Calculated properties

With r2SCAN+rVV10, we obtain for Br4O4PbU2 (C2/m) a G of 14 GPa and an elastic modulus (E) of 38 GPa.
With r2SCAN, we obtain for GdIn2Ni (Cmcm) a formation energy from the elements of -0.51 eV/atom.
With HSE06, we obtain for Cu2La4O4Se3 (Amm2) a calculated E_g^dir of 2.63 eV.
With r2SCAN+rVV10, we obtain for Cs7I39Sr17 (P1) a magnetization M of 0.00 μB/atom.